Task: estimate the HISS result for the (110) surface plane of GaV2Ti2S8 [Imm2] (14.5 Å thick film).
Answer: maximum atom-resolved spin moment 2.292 Bohr magnetons

Q: What does MACE-MPA-0+D3(BJ) (machine-learned potential) give for Mg3Zn4CdS2Se2Te4 [P1]?
A: The bulk modulus B is 51 GPa.

Q: What does r2SCAN meta-GGA give for a Hg atom occupying an Al lattice site in Al3Cu2Y [P6/mmm] (1/18 substitution)?
A: The cell length a is 5.322 Å, the c-axis length is 4.045 Å, the mean dopant–neighbour distance over the 8 closest atoms is 2.675 Å and the relative change in volume per atom is 0.920 %.

Task: estimate the DFT-LDA result for the (11-20) surface plane of AlAg6 [R-3] (11.3 Å thick film).
Answer: work function 4.6 eV